First-principles data

Si$_3$N$_4$ on polar Al$_{0.25}$Ga$_{0.75}$N surfaces, N atom (bonded to 1 N at 1.52 Å, 2 Si at 1.90 to 1.92 Å and 1 Ga at 2.13 Å; 0.0 Å from the defect's centre; 1.4 Å into the amorphous Si3N4 from the interface at the metal face (0001) of Al0.25Ga0.75N) at an N dangling bond (backed by two Si and one Ga) (charge +1; 1.4 Å into the amorphous Si3N4 from the interface at the metal face (0001) of Al0.25Ga0.75N) in a stack by HSE06 (remark: one small model of the interface) → ground-state intrinsic atomic orbital (IAO) charge on the nitrogen atom -0.63 e